Simulation summary

The (010) surface plane of PbBaSi2O6 (space group Cmcm) was studied in r2SCAN, where its ionisation energy equals 4.58 eV.